Q: What does HSE12s give for CdLa3O [Pm-3m] (+1% uniaxial strain along [110])?
A: The calculated energy band gap is 0.00 eV.